Calculated properties

With GGA-PBEsol, we obtain for a S-on-N substitution (SN) (site 2 of 2) in Mg3HfTi2N6 in C2/m, monoclinic (substituted fraction x = 1/18) a theoretical max. energy gap near E_F of 0.634 eV and a theoretical HOMO-LUMO gap of 0.000 eV.
With GGA-PBEsol, we obtain for a neutral Cu-on-Rh antisite (next to 1 Cu, 8 Hf and 5 Rh) in Hf5Rh4Cu in P4/mmm (40-atom cell) an average DOS within approximately ±0.4 eV of the Fermi level of 0.785 states/eV per atom.
Calculations on RbGeVCl6 (11-20) in P312, trigonal (9.8 Å thick) with HSE yield a net magnetization of 0.2 μ_B/atom.
With r²SCAN, we obtain for a neutral vacant Y site (VY) in CaY2Cu6 in P6/mmm, hexagonal (27-site supercell) an average DOS within approximately ±0.4 eV of the Fermi level of 0.516 states/eV per atom.